Computed values

Calculations on Hf$_{0.5}$Zr$_{0.5}$O$_2$, orthorhombic, space group Pbcn (No. 60) (ε$_{xx}$ = ε$_{yy}$ = -1% referred to the polar phase's (001) plane, this phase's own lowest-energy orientation, one SQS realization, Hf$_{16}$Zr$_{16}$O$_{64}$) with r²SCAN+rVV10 yield a Hf effective coordination number of 5.8, a mean interatomic distance from Hf to its bonded neighbors of 2.084 Å, a Zr effective coordination number of 5.8, a mean interatomic distance from Zr to its bonded neighbors of 2.097 Å, an O effective coordination number of 2.9 and a mean interatomic distance from O to its bonded neighbors of 2.090 Å. With r²SCAN+rVV10, we obtain for m-HfO$_2$ (P21/c) (in-plane cell vectors of the polar phase's (111) plane scaled by -1% biaxial strain, own orientation of lowest energy) (remark: the monoclinic phase is strongly distorted) a Hf effective coordination number of 6.3, a mean interatomic distance from Hf to its bonded neighbors of 2.112 Å, an O effective coordination number of 3.3 and a mean interatomic distance from O to its bonded neighbors of 2.116 Å.